Calculated properties

| Formula | Space group | System | Method | Remark | Result | lab value |
|---|---|---|---|---|---|---|
| monoclinic Ag3P11 | Cm | at 3 GPa | LDA | - | CBM effective mass 0.46 m_e | - |
| orthorhombic Al8Cu3NiRu4 | Amm2 | (010)-plane biaxial strain: -1% | r2SCAN | - | volume per atom 12.8 Å³ per atom | - |
| cubic Li3NaO12Ta4 | Im-3 | - | PBEsol | doubtful | CBM effective mass 0.49 m_e | - |
| TiPtS2Te2 | P2/m | - | rev-vdW-DF2 | - | E_f -0.68 eV atom⁻¹ | - |
| monoclinic NbSe4Zr | P2/m | +3% axial strain in the [001] direction | rev-vdW-DF2 | - | electronic density of states near the Fermi level (within about 0.2 eV) 0.457 states/eV per atom; ΔE vs. the undeformed cell 6.746 meV/atom; longitudinal stress in uniaxial tension (+) or compression (−) 3.209 GPa | - |
| C22H8S6 | P-1 | at 0.5 GPa | HSE06+D3 | - | calculated lowest direct bandgap 1.514 eV | - |
| rhombohedral In2O6SbSc | R3 | - | PBEsol | - | E_f -1.99 eV atom⁻¹ | - |
| rhombohedral S2Se2Sn7Te3 | R-3m | (0001)-plane biaxial strain: +1.2% | r2SCAN | - | cell parameter a 4.380 Å; c-axis length 72.72 Å; D_calc 5.921 g/cm³; average nearest-neighbor distance 3.031 Å; shortest center-to-vertex distance in the S coordination polyhedron 2.953 Å; longest center-to-vertex distance in the S coordination polyhedron 2.963 Å | - |
| rhombohedral Au5In | R32 | - | PBEsol | - | bulk modulus B0 153 GPa | - |
| NiTaNb2W4 | C2/m | - | r2SCAN | - | D_calc 14.99 g/cm³; average nearest-neighbor distance 2.747 Å; cell parameter a 5.512 Å; lattice constant b 9.022 Å; c-axis length 5.497 Å; angle between the a and c axes of the conventional cell 109.8 deg | - |
| BaSr2CaS4 | Cmmm | -1% biaxial strain in the (001) plane | HSE06 | - | cell parameter a 8.478 Å; lattice constant b 11.98 Å; c-axis length 4.302 Å; D_calc 3.657 g/cm³; average nearest-neighbor distance 2.949 Å; shortest center-to-vertex distance in the Ba coordination polyhedron 3.104 Å | - |
| B8 baria | - | - | PBEsol | - | CBM effective mass 0.52 m_e | BaO (phase not stated): electron mass = 0.59 m_e (600 K, Hall mobility) |